Calculated properties

Crystal  Symmetry  Case  Functional  Result
WMoO6  P4cc  -0.5% biaxial strain in the (100) plane  PBE0@PBE  calculated smallest valence-to-conduction band gap at the same k-point 3.085 eV
Zr2CaBaO6  P4/mmm  -  PBE  atomic volume 14.6 A^3/atom